A (001) slab of LuInO₃ in No. 62 (film thickness 10.8 Å) was studied in HSE06, where its calculated band gap equals 3.12 eV.

Within r2SCAN-L, a neutral Zr vacancy (site 2 of 4) in Zr2B in R3m (24-atom cell, Zr-rich) (remark: doubtful: it includes the strain energy of another functional's geometry) is found to have a formation energy E_f of 3.77 eV.

Within PBEsol, the (001) surface of ZrNbO4 in C2/m (19.2 Å film) (remark: doubtful: a missing or small moment may come from starting with too little spin, or none) is found to have a workfunction of 2.59 eV.

In substituting for Zn (6-fold site) in Ti3Zn3N in Fd-3m (1 in 12) was studied in LDA, where its density of electronic states g(E) within roughly 0.4 eV on either side of the Fermi level equals 0.724 states/eV per atom.

Fe2Pt2PdNi in Cm was studied in SevenNet-l3i5 (machine-learned potential) (remark: without LO-TO splitting), where its top zone-centre optical mode equals 217 1/cm.

The point defect Ptᵢ⁰ in Sr₃NiPtO₆ in No. 167 (vs. pure elements, 44 atoms/cell) was studied in r2SCAN, where its formation energy E_f equals 3.41 eV.

Within HSE06, the point defect Cu_Zn in SrLa₃Zn₂ in No. 123 (on 1 of 8 sublattice sites) (remark: doubtful: the cells may be in different spin or electronic states, so their differences needn't come from the stated change) is found to have a density of electronic states g(E) within roughly 0.4 eV on either side of the Fermi level of 0.798 states/eV per atom.

The point defect Ir_Cu in CuBC₄N₄ in No. 215 (on 1 of 4 sublattice sites) was studied in MGGAC, where its calculated largest gap near EF equals 2.975 eV and its calculated energy of the lowest unoccupied state relative to the highest occupied state equals 2.975 eV.

Ta₃NbIr₅ in No. 44 was studied in LDA (remark: doubtful: it includes the strain energy of another functional's geometry), where its formation energy from the elements equals -0.55 eV per atom.

Within r2SCAN, the point defect Mo_Ta⁰ (next to 10 Co, 3 Ni and 3 Ta) in Ta₂MoCo₈Ni in No. 156 (36-atom supercell) is found to have a density of electronic states g(E) within roughly 0.4 eV on either side of the Fermi level of 1.135 states/eV per atom, a spin polarization P close to the Fermi level of -22.46 %, a total spin moment per cell of 33.57 μB and a maximum spin magnetic moment on a single atom of 1.572 μB.

Within HSE06, the (100) surface of Pt2Ni in I4/mmm (4.1 Å film) is found to have a net magnetization of 0.74 μB/atom.

Within r2SCAN+D3(BJ), a two-dimensional structure of TiVSn₂S₈ in No. 10 (2L) is found to have a mean nearest-neighbor separation of 2.397 angstrom, a vertical height h between the lowest and highest atoms of 8.644 angstrom and an average interlayer distance d of 5.755 angstrom.